Calculated properties

Within r²SCAN+U shifted to the HSE06 gap, Cs3Na2VF9 (No. 12) is found to have a static refractive index n(0) of 1.52, an ε∞ of 2.30, a real part of the complex refractive index at 589 nm of 1.53, a long-wavelength Δn of 0.010, a birefringence at 589 nm of 0.011 and an Abbe number of 57.